DFT results

| Compound | Symmetry | Case | Theory | Remark | Specific surface energy [J/m^2] |
|---|---|---|---|---|---|
| cubic NpSe | Fm-3m, No. 225 | (110) facet, 10.1 Å slab | MACE-MPA-0 (machine-learned potential) | - | 1.08 |
| orthorhombic Sc3CuO | Cmcm, No. 63 | (110) facet, 12.5 Å slab | HSE | doubtful: it includes the strain energy of another functional's geometry | 1.42 |
| pyrite-type LiO2 | - | (001) facet, 4.8 Å slab | HSE | doubtful: it includes the strain energy of another functional's geometry | -0.25 |
| anti-PbCl2-type Rb2Te | - | (010) facet, 11.0 Å slab | r²SCAN+SOC | doubtful: it includes the strain energy of another functional's geometry | 0.23 |
| monoclinic Sc5HfN6 | C2/m, No. 12 | (010) facet, 14.2 Å slab | HSE03 | doubtful: it includes the strain energy of another functional's geometry | 2.88 |
| tetragonal Ca6AuAg | I4/mmm, No. 139 | (100) facet, 5.2 Å slab | HSE | doubtful: it includes the strain energy of another functional's geometry | 0.48 |
| orthorhombic Sr2Cu | Pnma, No. 62 | (010) facet, 6.4 Å slab | GGA-PBEsol | - | 0.57 |
| tetragonal ScNiAlN | P4/nmm, No. 129 | (100) facet, 8.3 Å slab | HSE | doubtful: it includes the strain energy of another functional's geometry | 1.60 |
| rhombohedral RaSnF6 | R-3, No. 148 | (11-20) facet, 11.3 Å slab | r²SCAN | doubtful: it includes the strain energy of another functional's geometry | 0.29 |
| ZrIrSi | Pnma | (100) surface, 13.0 Å film | r²SCAN | - | 2.62 |
| monoclinic Zr2TiRuN4 | P21/m, No. 11 | (010) facet, 8.0 Å slab | PET-OMAD-S (machine-learned potential) | - | 2.53 |
| YScAs | P4/nmm | (001) surface, 15.5 Å film | HSE | doubtful: it includes the strain energy of another functional's geometry | 1.03 |